Simulation summary

compound	method	remark	E_seg relative to the most stable bulk Ru site (negative = bound) [eV]
Nb diffusion along the (11-21)[1-100] symmetric tilt grain boundary in hcp Ru	GGA-PBEsol	the same calculation in r2SCAN missed its lab check	-0.36